Simulation summary

LiSrN (I4mm, #107) was studied in WC, where its electron effective mass equals 0.22 m_0.